Simulation summary

Calculations on SmCo3B2 [P6/mmm, #191] with DFT (PBEsol) yield an E_f of -0.4 eV atom⁻¹.